First-principles data

Within r²SCAN+rVV10, C8H18Cd2Cl4N2O6 (P2_1/c) is found to have a pressure derivative of the band gap of 32.3 meV/GPa, a calculated band-gap deformation potential dE_g/d ln V of -0.71 eV, a calculated rate of change of the minimum vertical gap with the natural logarithm of volume of -0.71 eV and a bulk modulus of 21.9 GPa.
Al2SrTe4 (Cccm) was studied in r²SCAN+rVV10, where its pressure derivative of the band gap equals -39.1 meV/GPa, its calculated band-gap deformation potential dE_g/d ln V equals 1.09 eV, its calculated rate of change of the minimum vertical gap with the natural logarithm of volume equals 0.47 eV and its bulk modulus equals 27.9 GPa.
LaO12Sc4Y3 (Pm) was studied in r2SCAN, where its pressure derivative of the band gap equals 9.2 meV/GPa, its calculated band-gap deformation potential dE_g/d ln V equals -1.59 eV, its calculated rate of change of the minimum vertical gap with the natural logarithm of volume equals -1.59 eV and its bulk modulus equals 174 GPa.
B5Na3O10Zn (P2_1/c) was studied in r2SCAN, where its pressure derivative of the band gap equals 105 meV/GPa, its calculated band-gap deformation potential dE_g/d ln V equals -4.23 eV, its calculated rate of change of the minimum vertical gap with the natural logarithm of volume equals -4.04 eV and its bulk modulus equals 40.4 GPa.
Within r2SCAN, S2Si (Pna2_1) is found to have a pressure derivative of the band gap of -18.0 meV/GPa, a calculated band-gap deformation potential dE_g/d ln V of 0.50 eV, a calculated rate of change of the minimum vertical gap with the natural logarithm of volume of 0.76 eV and a bulk modulus of 27.9 GPa.
B6GaO12PZn3 (R3m) was studied in r2SCAN, where its pressure derivative of the band gap equals 39.7 meV/GPa, its calculated band-gap deformation potential dE_g/d ln V equals -7.87 eV, its calculated rate of change of the minimum vertical gap with the natural logarithm of volume equals -7.87 eV and its bulk modulus equals 198 GPa.
Within r²SCAN+rVV10, K2CoSe2 (Ibam) is found to have a pressure derivative of the band gap of -19.6 meV/GPa, a calculated band-gap deformation potential dE_g/d ln V of 0.53 eV, a calculated rate of change of the minimum vertical gap with the natural logarithm of volume of 0.60 eV, a d ln M/d ln V of 0.19 and a bulk modulus of 27.1 GPa.
Within r²SCAN+rVV10, BaCuBSe3 (C2/m) is found to have a pressure derivative of the band gap of -70.2 meV/GPa, a calculated band-gap deformation potential dE_g/d ln V of 2.07 eV, a calculated rate of change of the minimum vertical gap with the natural logarithm of volume of 1.76 eV and a bulk modulus of 29.5 GPa.
Within r2SCAN, K2CaP2O7 (P21/c) is found to have a pressure derivative of the band gap of 98.5 meV/GPa, a calculated band-gap deformation potential dE_g/d ln V of -4.50 eV, a calculated rate of change of the minimum vertical gap with the natural logarithm of volume of -4.50 eV and a bulk modulus of 45.7 GPa.
Within r2SCAN, Sr2Bi2O5 (P21/c) is found to have a pressure derivative of the band gap of -36.8 meV/GPa, a calculated band-gap deformation potential dE_g/d ln V of 1.94 eV, a calculated rate of change of the minimum vertical gap with the natural logarithm of volume of 0.80 eV and a bulk modulus of 52.7 GPa.
Within r2SCAN, CaF6Sn (Fm-3m) is found to have a pressure derivative of the band gap of 81.9 meV/GPa, a calculated band-gap deformation potential dE_g/d ln V of -5.05 eV, a calculated rate of change of the minimum vertical gap with the natural logarithm of volume of -5.05 eV and a bulk modulus of 61.7 GPa.
Within r²SCAN+U, Cu2NiO4Sn (P2/m) is found to have a pressure derivative of the band gap of 21.5 meV/GPa, a calculated band-gap deformation potential dE_g/d ln V of -2.96 eV, a calculated rate of change of the minimum vertical gap with the natural logarithm of volume of -2.91 eV, a d ln M/d ln V of 0.02 and a bulk modulus of 138 GPa.
Within r2SCAN, fischesserite Ag3AuSe2 is found to have a pressure derivative of the band gap of 24.2 meV/GPa, a calculated band-gap deformation potential dE_g/d ln V of -1.38 eV, a calculated rate of change of the minimum vertical gap with the natural logarithm of volume of -1.38 eV and a bulk modulus of 56.8 GPa.
Within r2SCAN, LaAcO2Te (I4mm) is found to have a pressure derivative of the band gap of 18.9 meV/GPa, a calculated band-gap deformation potential dE_g/d ln V of -1.27 eV, a calculated rate of change of the minimum vertical gap with the natural logarithm of volume of -1.08 eV and a bulk modulus of 67.3 GPa.
F6NiPdZn (P-31c) was studied in r²SCAN+U, where its pressure derivative of the band gap equals -0.2 meV/GPa, its calculated band-gap deformation potential dE_g/d ln V equals 0.02 eV, its calculated rate of change of the minimum vertical gap with the natural logarithm of volume equals -1.96 eV, its d ln M/d ln V equals 0.03 and its bulk modulus equals 98.8 GPa.
otavite (CdCO3) (R-3c) was studied in r2SCAN, where its pressure derivative of the band gap equals 58.5 meV/GPa, its calculated band-gap deformation potential dE_g/d ln V equals -5.83 eV, its calculated rate of change of the minimum vertical gap with the natural logarithm of volume equals -4.30 eV and its bulk modulus equals 99.8 GPa. In experiments on it, the bulk modulus is 97 GPa.
Within r2SCAN, AgAlP2S6 (Fdd2) is found to have a pressure derivative of the band gap of -13.3 meV/GPa, a calculated band-gap deformation potential dE_g/d ln V of 0.32 eV, a calculated rate of change of the minimum vertical gap with the natural logarithm of volume of 0.17 eV and a bulk modulus of 23.8 GPa.
Bi2Sn2Te5 (P-3m1) was studied in r²SCAN+rVV10, where its pressure derivative of the band gap equals -102 meV/GPa, its calculated band-gap deformation potential dE_g/d ln V equals 3.40 eV, its calculated rate of change of the minimum vertical gap with the natural logarithm of volume equals 3.40 eV and its bulk modulus equals 33.2 GPa.
Within r²SCAN+rVV10, CsO2PS (P-1) is found to have a pressure derivative of the band gap of 117 meV/GPa, a calculated band-gap deformation potential dE_g/d ln V of -2.16 eV, a calculated rate of change of the minimum vertical gap with the natural logarithm of volume of -2.16 eV and a bulk modulus of 18.5 GPa.
Within r²SCAN+U, Ni2O7SrTi2 (Fmm2) is found to have a pressure derivative of the band gap of -35.8 meV/GPa, a calculated band-gap deformation potential dE_g/d ln V of 5.10 eV, a d ln M/d ln V of 0.08 and a bulk modulus of 142 GPa.
O5PRu (C2/c) was studied in r2SCAN, where its pressure derivative of the band gap equals -25.3 meV/GPa, its calculated band-gap deformation potential dE_g/d ln V equals 1.49 eV, its calculated rate of change of the minimum vertical gap with the natural logarithm of volume equals 1.49 eV, its d ln M/d ln V equals -0.03 and its bulk modulus equals 58.8 GPa.
Within r2SCAN, trigonal F6GeRb2 is found to have a pressure derivative of the band gap of 108 meV/GPa, a calculated band-gap deformation potential dE_g/d ln V of -3.22 eV, a calculated rate of change of the minimum vertical gap with the natural logarithm of volume of -3.37 eV and a bulk modulus of 29.7 GPa.
Within r²SCAN+rVV10, AgAuSe4Y2 (P-6m2) is found to have a pressure derivative of the band gap of -96.5 meV/GPa, a calculated band-gap deformation potential dE_g/d ln V of 4.17 eV, a calculated rate of change of the minimum vertical gap with the natural logarithm of volume of 4.17 eV and a bulk modulus of 43.3 GPa.
Within r2SCAN, Cr4SnS8 (F-43m) is found to have a pressure derivative of the band gap of 1.0 meV/GPa, a calculated band-gap deformation potential dE_g/d ln V of -0.06 eV, a calculated rate of change of the minimum vertical gap with the natural logarithm of volume of -0.37 eV, a d ln M/d ln V of 0.40 and a bulk modulus of 60.0 GPa.